{"formula": "As2Cu2LiY", "sg": "P-3m1", "xc": "r²SCAN", "interband contribution to ε_2 at 0.5 eV": 0.81, "interband contribution to ε_2 at 0.75 eV": 6.0, "interband contribution to ε_2 at 1 eV": 13, "interband contribution to ε_2 at 1.25 eV": 18, "interband contribution to ε_2 at 1.5 eV": 19, "interband contribution to ε_2 at 2 eV": 16}
{"formula": "RhZn4", "sg": "I4/m", "xc": "r²SCAN", "formation energy [eV per atom]": -0.3}
{"formula": "Cu2S4Ta", "sg": "P-42m", "xc": "HSE06", "computed energy gap for one spin direction [eV]": 2.95}
{"formula": "Cs2I6Se", "sg": "Fm-3m", "xc": "r2SCAN+rVV10", "energy separation between the two highest valence bands [eV]": 0.00}
{"formula": "As3La8Se4Te", "sg": "R-3m", "xc": "r2SCAN+rVV10", "bulk modulus [GPa]": 71}
{"formula": "ordered In0.875Al0.125P", "sg": "F-43m", "xc": "r2SCAN+rVV10", "mean net atomic charge of In from Bader analysis [e]": 0.96, "mean net atomic charge of Al from Bader analysis [e]": 2.15, "mean net atomic charge of P from Bader analysis [e]": -1.11}
{"formula": "TiRu3Ga2", "sg": "P4/mmm", "xc": "r²SCAN", "mean net atomic charge of Ti from Bader analysis [e]": 1.48, "mean net atomic charge of Ru from Bader analysis [e]": -0.81, "mean net atomic charge of Ga from Bader analysis [e]": 0.48}
{"formula": "La2CoGa", "sg": "P21/m", "xc": "r²SCAN", "bulk modulus [GPa]": 44}
{"formula": "GeP4Rb4S12", "sg": "C2/c", "xc": "r2SCAN+rVV10", "m_e* at 17° from [101] [m₀]": 1.7, "m_e* at 19° from [10−1] [m₀]": 2.4, "electron effective mass along the b axis [m₀]": 5.2}
{"formula": "BrCl3PtRb2", "sg": "Amm2", "xc": "r2SCAN+rVV10", "V/N [Å3/atom]": 32}
{"formula": "CoPt2S4", "sg": "Imma", "xc": "r²SCAN", "unscreened plasma energy of the conduction electrons [eV]": 2.88, "minimum unscreened ħω_p over polarizations [eV]": 2.67, "energy of the lowest-lying plasmon [eV]": 0.73, "width of the transparency window above the plasmon [eV]": 0.00, "total solar absorptance of an opaque surface [%]": 51, "daylight transmittance of a 10 nm film [%]": 24}
{"formula": "F9O6Sb7", "sg": "Aem2", "xc": "r2SCAN+rVV10", "computed smallest direct gap including spin–orbit coupling (SOC) [eV]": 3.40}
{"formula": "ordered Ba0.5Ca0.5As", "sg": "P-62m", "xc": "r2SCAN+rVV10", "zz component of the Ba electric-field-gradient tensor in its principal axis system [×10²¹ V/m²]": -5.38, "electric field gradient asymmetry η at the barium nucleus": 0.10, "magnitude of the Ba quadrupole coupling constant [MHz]": 30.7, "highest zero-field quadrupole resonance frequency of the Ba nuclei [MHz]": 15.4, "zz component of the Ca electric-field-gradient tensor in its principal axis system [×10²¹ V/m²]": -1.07, "electric field gradient asymmetry η at the calcium nucleus": 0.61}
{"formula": "CaN2Nb", "sg": "R-3m", "xc": "r²SCAN", "partial DOS of Ca 3d states at E_F per eV and Ca atom": 0.16, "partial DOS of Nb 4d states at E_F per eV and Nb atom": 1.08, "partial DOS of N 2p states at E_F per eV and N atom": 0.16}
{"formula": "Ga2S5Sn2", "sg": "Pna2_1", "xc": "r²SCAN", "computed smallest direct gap including spin–orbit coupling (SOC) [eV]": 2.01}
{"formula": "C24H32Br2N4O6", "sg": "P-1", "xc": "HSE06", "computed band-gap energy [eV]": 4.2}